Q: What does LC-ωPBE-D3(BJ)/SMD//B3LYP-D4 give for Si–O bond cleavage in SiF3-OSi(OH)3 (a cluster model of SiO2) by OH⁻ in aqueous solution (no further explicit waters, etchant at 1 mol/L, associative path) (remark: this method missed its lab check; with so few waters the barrier may be far off)?
A: The Gibbs free energy barrier at 25 °C (largest rise from the reactants or any preceding minimum) is 91.8 kJ mol⁻¹ and the log10 of the per-bond transition state theory rate in s⁻¹ at 25 °C in 1 M etchant is -3.3.

Task: estimate the r2SCAN result for an interstitial H atom in cobalt silicide CoSi (space group P213) (most stable site, H next to 3 Co and 3 Si, H taken from H2 gas) (remark: not checked against measurements).
Answer: E_sol (no ZPE) 0.88 eV and heat of solution with zero-point correction 0.96 eV

Q: What does PBEsol give for antipolar orthorhombic Pbca ZrO2 with a scandium cation fraction of 12.5% and a compensating oxygen-vacancy concentration of 3.12% of O sites (clamped to the polar phase's (001) plane at 0% biaxial strain, in its own lowest orientation, one quasi-random Zr28Sc4O62 cell) (remark: not checked against measurements)?
A: The ΔE relative to the polar Pca2_1 film is -0.7 meV per formula unit.

Task: estimate the PBEsol result for the band of the antisymmetric C-H stretch of CH3 bonded to N (the lower in wavenumber of 2 such; 4 modes per cell) at the reacting site after the step O-SiMe3* + SiH(NMe2)3 → O-SiH(NMe2)2* + SiMe3(NMe2) (earlier: SiMe3(NMe2) binds at O-H and loses NMe2 as HNMe2) on SiO2(101) (α-cristobalite, 4.9 single silanols/nm²) (1.6 nm² cell) (remark: not checked against measurements; the product may have lower forms; rough, from few k-points).
Answer: infrared intensity per cell, sum of the two in-plane polarizations 81 km/mol